Computed values

We ran HSE06 on the Sn-vacancy pair (Sn_Ga–Va_Ga) in cubic gallium monoarsenide (minimum-energy configuration at every charge state) (remark: it may have changed its form) and found that its transition level above the valence band top at -2% biaxial strain in the (001) plane in the most favourable orientation (-1/-2) is 0.465 eV.